| crystal | space group | case | theory | remark | result |
|---|---|---|---|---|---|
| SnPd2La2 | - | (100)-oriented film, thickness ≈ 12 Å, indices referred to the ordered cell, Y substituted for the outermost La | DFT (r2SCAN) | - | average DOS within approximately ±0.2 eV of the Fermi level 0.485 states/eV per atom |
| rhombohedral NiRuWSi3 | No. 160 | (11-20) surface, 3.9 Å thin film | DFT (PBEsol) | - | average DOS within approximately ±0.2 eV of the Fermi level 0.753 states/eV per atom |
| tetragonal Si2C | No. 119 | - | DFT-LDA | - | average DOS within approximately ±0.2 eV of the Fermi level 0.164 states/eV per atom |
| monoclinic Ag2Au5 | No. 15 | (100) surface, 12.8 Å thin film | HISS | - | average DOS within approximately ±0.2 eV of the Fermi level 0.210 states/eV per atom |
| Ga2Ni2Ca | - | (100)-oriented film, slab thickness of about 8 Å | hybrid DFT (HSE06) | - | average DOS within approximately ±0.2 eV of the Fermi level 0.432 states/eV per atom |
| HfMoGe | Pnma | (001) surface, 16.5 Å film | DFT (PBEsol) | - | average DOS within approximately ±0.2 eV of the Fermi level 0.505 states/eV per atom |
| monoclinic GaCoZr2 | No. 11 | (010) surface, 3.7 Å thin film | hybrid DFT (HSE06) | - | average DOS within approximately ±0.2 eV of the Fermi level 0.439 states/eV per atom |
| orthorhombic YB | No. 63 | - | r2SCAN+D3(BJ) | - | average DOS within approximately ±0.2 eV of the Fermi level 0.614 states/eV per atom; mean Fermi velocity ⟨v_F⟩ 4.511 10⁵ m/s |
| tetragonal AlAuTi | No. 107 | - | v2-sregTM | - | average DOS within approximately ±0.2 eV of the Fermi level 0.535 states/eV per atom; mean Fermi velocity ⟨v_F⟩ 4.061 10⁵ m/s |
| orthorhombic Rh3Ir | No. 47 | (110) surface, 8.8 Å thin film | DFT-LDA | doubtful | average DOS within approximately ±0.2 eV of the Fermi level 1.416 states/eV per atom |
| orthorhombic BiInAg | No. 71 | (100) surface, 6.2 Å thin film | SOGGA | doubtful | average DOS within approximately ±0.2 eV of the Fermi level 0.364 states/eV per atom |
| BaMg3 | Fm-3m | (110) surface, 16.5 Å film | DFT (r2SCAN) | - | average DOS within approximately ±0.2 eV of the Fermi level 0.709 states/eV per atom |
| RhCoZnSn | F-43m | - | DFT-LDA | - | average DOS within approximately ±0.2 eV of the Fermi level 0.720 states/eV per atom; mean Fermi velocity ⟨v_F⟩ 3.072 10⁵ m/s; largest local spin magnetic moment μ_spin 0.001 μ_B |
| orthorhombic GaTi2 | No. 63 | (001) surface, 4.5 Å thin film | DFT (PBEsol) | - | average DOS within approximately ±0.2 eV of the Fermi level 1.674 states/eV per atom |
| Al3Mn4 | - | (001)-oriented film, approx. thickness: 10 Å, orientation: {100} (parent cubic basis) | HISS | - | average DOS within approximately ±0.2 eV of the Fermi level 0.366 states/eV per atom |
| SrCa2Zn2 | - | (100) film, about 9 Å thick (on the ordered crystal's own axes) | DFT (PBEsol) | - | average DOS within approximately ±0.2 eV of the Fermi level 1.000 states/eV per atom |